First-principles data

Calculations on AgPAsN in P1 with r2SCAN yield an E_f of 0.08 eV per atom. Calculations on BaPb2Ta2O8 (barium lead tantalum oxide) in R3m with LAK yield an orientationally averaged effective hole mass (harmonic average) of 1.264 mₑ. Calculations on GaSbAl4N2P4 in Cm with PBEsol (remark: doubtful) yield a mean high-frequency relative permittivity of 10.66 and a n∞ (orientational average) of 3.265. Calculations on VMo2O8 (vanadium molybdenum oxide) in P-3m1 with HSE12s yield a max. atomic spin moment ms of 0.979 Bohr magnetons. With PBEsol, we obtain for Sc4ZnAs4S in R3m (ε_[11-20] = -1%, uniaxial) (remark: doubtful) an average electron effective mass of 2.96 mₑ. With vdW-DF3-opt1, we obtain for TlGaSTe in P3m1 (+3% biaxial strain in the (0001) plane, other dimensions held) an electronic density of states near the Fermi level (within about 0.2 eV) of 0.114 states/eV per atom, an elastic strain energy of 10.16 meV atom⁻¹ and a ⟨σ∥⟩ (tension positive) of 1.963 GPa. With LDA, we obtain for MnI3 (manganese iodide) in P63/mcm (parallel spins) a magnetic moment of 0.97 μ_B/atom. With rSCAN, we obtain for Ni2Pd4Co3In3 in P3m1 an electronic density of states near the Fermi level (within about 0.4 eV) of 0.660 states/eV per atom, a spin polarization around the Fermi energy of -38.17 % and a max. atomic spin moment ms of 2.087 Bohr magnetons. Calculations on Hg3CdSe2Te2 in R3m (under an applied pressure of 2 GPa) with r2SCAN yield a volume per atom of 31.0 Å³ per atom. With TPSS, we obtain for Ti2CN in P3m1 a theoretical energy band gap of 0.00 eV. With PBEsol, we obtain for Pt3Te2 (platinum telluride) in R32 a lowest optical phonon frequency at Γ (imaginary shown as negative) of 100.6 cm-1. Calculations on HfCd in P4/nmm with r2SCAN yield an electronic density of states near the Fermi level (within about 0.2 eV) of 0.475 states/eV per atom, an average vF of 4.988 10⁵ m/s, a polycrystalline shear modulus in the Voigt-Reuss-Hill approximation of 39.82 GPa, a Young's modulus (Voigt–Reuss–Hill average) of 103.8 GPa, an elastic stiffness c11 of 188.8 GPa and an elastic stiffness c12 of 22.02 GPa.